Simulation summary

formula, symmetry, case, method, remark, surface energy [J/m²]
Sc2AlB6, Pbam, (231) surface, r2SCAN, -, 2.3
(101) BaTe4O9 surface, C2/c, -, r2SCAN, -, 0.3
(10-13) NaBiGeTe3 surface, P3m1, -, r2SCAN+rVV10, -, 0.4
(100) AgPtO2 surface, P2/m, -, r2SCAN, perhaps lowered by a distortion, 0.9
CaSb4Te7, P-3m1, (0001) surface, r2SCAN+rVV10, -, 0.2
ZnSc2Se4, Fd-3m, (310) surface, r2SCAN, -, 0.6
ZnSnSb2 (zinc tin antimonide), I-42d, (111) surface plane, r2SCAN, -, 0.6
HfCu, P4/nmm, (102) surface, r2SCAN+rVV10, -, 2.2
(110) Hf3P surface, P4_2/n, -, r2SCAN, -, 2.0
(310) B2 ScMg surface, -, -, r2SCAN, -, 1.2
(021) PaSc2Fe surface, Pnma, -, r2SCAN, -, 1.4
(211) CdGa2GeAs4 surface, I-42m, -, r2SCAN+rVV10, -, 0.8
(210) Ba2SrSeO6 surface, Fm-3m, -, r2SCAN, -, 1.0
(122) Ag5Au4Sn surface, P-1, -, r2SCAN, -, 0.8
SrCeO3 (strontium cerium oxide), Pnma, (101) surface plane, r2SCAN, -, 0.9
(001) sigma-Ta2Al surface, -, -, r2SCAN, -, 2.5